Q: What does r²SCAN+rVV10 give for a Pca2_1 HfO2 (100) slab in vacuum (6 cation layers) (polar axis [001], NH3-covered surfaces (2 NH3/25 Å² each)) (remark: not checked against measurements)?
A: The relative energy of the parent bulk polymorph, referenced to bulk monoclinic P21/c is 44.8 meV per cation.

Task: estimate the PBEsol (partly with r²SCAN force constants) + T-matrix and Boltzmann transport result for Rh at the Si position in 4H-silicon carbide (4H, hexagonal silicon site, +1 charge state, defect density 1e20 cm⁻³, electron-phonon scattering neglected, isotropic average) (remark: the same calculation in r2SCAN missed its lab check on dopants that give free carriers; from a small supercell, whose images affect the defect strongly).
Answer: κ_L (300 K, defect mass perturbation only) 174 W/m-K